Computed values

| Compound | System | Method | Remark | Result |
|---|---|---|---|---|
| F-terminated amorphous SiO₂ (4.1 F nm⁻²) | C atom (in C3H6O; bonded to 3 H and C; C-C 1.52 Å) of reacted acetone (inserted into a surface Si-O bond), adsorbed at an areal density of 0.69/nm² | PBEsol ΔSCF on r2SCAN+rVV10 geometries | its lab check passed, but had no case like this; one small patch, and a learned potential made the glass; the surface is metastable, as it has a lower form; other products may be lower | core-level C 1s binding energy (from the vacuum level of the adsorbate-free surface, calibrated to one measured line) 290.80 eV |
| bare Rh(111) | C atom (bonded to 3 H and N; one of 6 alike) of intact adsorbed ZrCp(NMe2)3, coverage 1.01 per nm² | PBEsol ΔSCF on r2SCAN+rVV10 geometries | its lab check passed, but had no case like this | core-level C 1s binding energy (from the Fermi level, calibrated to one measured line) 285.30 eV |
| clean (0001) surface of cobalt | C atom (bonded to 2 O and C) of intact adsorbed acetic acid, adsorbed at an areal density of 1.19/nm² | RPBE ΔSCF on r2SCAN+rVV10 geometries | - | core-level C 1s binding energy (from the Fermi level, calibrated to one measured line) 287.30 eV |
| pristine α-Al₂O₃(0001) | C atom (in C6H16NSi; bonded to 3 H and C; one of 4 alike) of reacted SiH3(NiPr2) (split into C6H16NSi (on Al and O) and H (on Al)), adsorbed at an areal density of 0.73/nm² | r2SCAN ΔSCF on r2SCAN+rVV10 geometries | its lab check passed, but had no case like this; other products may be lower | core-level C 1s binding energy (from the vacuum level of the adsorbate-free surface, calibrated to one measured line) 289.97 eV |
| hydroxylated monoclinic HfO2(-111), with 2.3 terminal OH and 2.3 bridging OH per nm² | C atom (in C4H12NSi; bonded to 3 H and Si; one of 2 alike) of the adsorbed product of the step O-H* + SiMe2(NMe2)2 → O-SiMe2(NMe2)* + HNMe2, coverage 0.76 per nm² | HSE06 ΔSCF on r2SCAN+rVV10 geometries | its lab check passed, but had no case like this; the product may have lower forms | core-level C 1s binding energy (from the vacuum level of the adsorbate-free surface, calibrated to one measured line) 289.38 eV |
| bare Ru(0001) | C atom (in C9H15Pt; bonded to 3 C and Pt) of the adsorbed product of the step Pt(MeCp)Me3 → C9H15Pt* + H* (Pt(MeCp)Me3 dissociates at a C-H bond of the ring's methyl), coverage 0.99 per nm² | RPBE ΔSCF on r2SCAN+rVV10 geometries | its lab check passed, but had no case like this; the product may have lower forms | core-level C 1s binding energy (from the Fermi level, calibrated to one measured line) 285.38 eV |
| half-monolayer (2×1) phase of O in triply coordinated sites on Mo(110) | C atom (in C2H5; bonded to 3 H and C) of reacted ZnEt2 (split into C2H5Zn (on Mo) and C2H5 (on Mo)), adsorbed at an areal density of 0.89/nm² | r2SCAN ΔSCF on r2SCAN+rVV10 geometries | its lab check passed, but had no case like this; other products may be lower | core-level C 1s binding energy (from the Fermi level, calibrated to one measured line) 284.09 eV |
| Si(100)-(2×1), with one F on each dimer atom | C atom (in C5H5N; bonded to H and 2 C; one of 3 alike) of reacted pyridine (inserted into a surface Si-Si bond), coverage 0.85 per nm² | HSE06 ΔSCF on r2SCAN+rVV10 geometries | other products may be lower | core-level C 1s binding energy (from the vacuum level of the adsorbate-free surface, calibrated to one measured line) 290.21 eV |
| bare amorphous InGaZnO4 | C atom (bonded to 3 H and Ga, and to Zn of the surface) of intact adsorbed GaMe3, coverage 0.86 per nm² | HSE06 ΔSCF on r2SCAN+rVV10 geometries | its lab check passed, but had no case like this; one small patch, and a learned potential made the glass; at best metastable, as a reacted form is lower | core-level C 1s binding energy (from the vacuum level of the adsorbate-free surface, calibrated to one measured line) 289.61 eV |